excess chlorine atom in a-Ta$_{50}$C$_{25}$N$_{25}$, in one cell, at the highest saddle of the easiest endless path, with nearby atoms Ta 2.29, Ta 2.32, C 2.40, Ta 2.41, C 2.54, C 2.59, N 2.59, C 2.62 Å away by r2SCAN meta-GGA (remark: a learned potential made the glass; no mode is imaginary here, as the unstable one also moves the host) -> vibrational frequency of Cl in the fixed host (lowest of three modes) 58 cm⁻¹, vibrational frequency of Cl in the fixed host (middle of three modes) 386 cm⁻¹, vibrational frequency of Cl in the fixed host (highest of three modes) 487 cm⁻¹
an extra Cl atom in amorphous W4N, in one cell, at the most stable site, with nearby atoms W 2.41, W 2.44, W 2.46, W 2.54, N 2.76, W 2.91, W 2.94 Å away by r2SCAN meta-GGA (remark: a most stable site has a host atom moved to another place, and a lower one may have been missed; a learned potential made the glass) -> vibrational frequency of Cl in the fixed host (lowest of three modes) 228 cm⁻¹, vibrational frequency of Cl in the fixed host (middle of three modes) 296 cm⁻¹, vibrational frequency of Cl in the fixed host (highest of three modes) 335 cm⁻¹
interstitial chlorine just below the molybdenum (111) surface, 1.9 Cl atoms/nm², most stable site 2.15 to 4.3 Å deep by rev-vdW-DF2 -> vibrational frequency of Cl in the fixed host (lowest of three modes) 291 cm⁻¹, vibrational frequency of Cl in the fixed host (middle of three modes) 411 cm⁻¹, vibrational frequency of Cl in the fixed host (highest of three modes) 486 cm⁻¹